Simulation summary

Q: What does DFT-r2SCAN give for a neutral Hf vacancy (8-fold site) in Hf2NiSi2 (C2/m) (30-atom cell)?
A: The mean outward shift of the defect site's first shell of neighbours is -0.015 Å and the largest shift of a host atom is 0.081 Å.

Task: estimate the DFT-r2SCAN result for a neutral Ti vacancy (V_Ti) (site 1 of 3) in monoclinic ordered Zr0.625Ti0.375N (P2/m, No. 10) (32 atoms per supercell).
Answer: mean outward shift of the defect site's first shell of neighbours 0.131 Å and largest shift of a host atom 0.134 Å

Task: estimate the DFT-r2SCAN result for a neutral Co-on-Pt antisite (Co_Pt) in tetragonal PtCo4Fe3 (I4/mmm, No. 139) (32 atoms per supercell).
Answer: mean outward shift of the defect site's first shell of neighbours -0.037 Å and largest shift of a host atom 0.085 Å

Task: estimate the DFT-r2SCAN result for a neutral N vacancy (V_N) in tetragonal LaN2 (I4/mmm, No. 139) (24 atoms per supercell).
Answer: mean outward shift of the defect site's first shell of neighbours -0.627 Å and largest shift of a host atom 0.627 Å

Task: estimate the DFT-r2SCAN result for a neutral Nb-on-Co antisite in NbCoAl5 (P4/mmm) (28-atom cell).
Answer: mean outward shift of the defect site's first shell of neighbours 0.105 Å and largest shift of a host atom 0.106 Å

Q: What does DFT-r2SCAN give for a neutral Na vacancy (V_Na) in rhombohedral MoNaCl6 (R-3, No. 148) (32 atoms per supercell)?
A: The mean outward shift of the defect site's first shell of neighbours is -0.031 Å and the largest shift of a host atom is 0.106 Å.

Task: estimate the DFT-r2SCAN result for a neutral Br-on-Mn antisite in RbMnCl2Br (I4/mcm) (40-atom cell).
Answer: mean outward shift of the defect site's first shell of neighbours 0.360 Å and largest shift of a host atom 0.465 Å

Task: estimate the DFT-r2SCAN result for a neutral Zr vacancy (site 2 of 2) in YHf2Zr3N6 (P-1) (36-atom cell).
Answer: mean outward shift of the defect site's first shell of neighbours 0.096 Å and largest shift of a host atom 0.163 Å

Task: estimate the DFT-r2SCAN result for a neutral Sc-on-Ir antisite (Sc_Ir) (site 3 of 3) in orthorhombic PtIr5Sc6 (Cmmm, No. 65) (36 atoms per supercell).
Answer: mean outward shift of the defect site's first shell of neighbours 0.027 Å and largest shift of a host atom 0.126 Å

Task: estimate the rVV10 result for a neutral S-on-As antisite (S_As) in monoclinic arsenic monosulfide (C2/m, No. 12) (36 atoms per supercell).
Answer: mean outward shift of the defect site's first shell of neighbours 0.254 Å and largest shift of a host atom 0.434 Å

Task: estimate the DFT-r2SCAN result for a neutral Mn vacancy (V_Mn) in orthorhombic MnMg3N3 (Cmcm, No. 63) (28 atoms per supercell).
Answer: mean outward shift of the defect site's first shell of neighbours 0.203 Å and largest shift of a host atom 0.671 Å

Q: What does DFT-r2SCAN give for a neutral O vacancy (V_O) (4-fold site) in trigonal MnBaS2O8 (P321, No. 150) (36 atoms per supercell)?
A: The mean outward shift of the defect site's first shell of neighbours is -0.170 Å and the largest shift of a host atom is 0.170 Å.

Task: estimate the DFT-r2SCAN result for a neutral Zn-on-Si antisite (Zn_Si) (site 1 of 3) in tetragonal ZnRh3La2Si4 (P-4m2, No. 115) (40 atoms per supercell).
Answer: mean outward shift of the defect site's first shell of neighbours 0.088 Å and largest shift of a host atom 0.097 Å

Task: estimate the DFT-r2SCAN result for a neutral Ag vacancy (V_Ag) in tetragonal AgCsCl2 (P4/nmm, No. 129) (32 atoms per supercell).
Answer: mean outward shift of the defect site's first shell of neighbours 0.097 Å and largest shift of a host atom 0.156 Å

Q: What does DFT-PBEsol give for a neutral Mn-on-Hf antisite in Hf2MnNi9 (P4/mmm) (48-atom cell)?
A: The mean outward shift of the defect site's first shell of neighbours is -0.056 Å and the largest shift of a host atom is 0.058 Å.

Q: What does DFT-r2SCAN give for a neutral Al-on-Fe antisite (Al_Fe) (14-fold site) in tetragonal AlCoFe4 (P4/mmm, No. 123) (24 atoms per supercell)?
A: The mean outward shift of the defect site's first shell of neighbours is 0.035 Å and the largest shift of a host atom is 0.088 Å.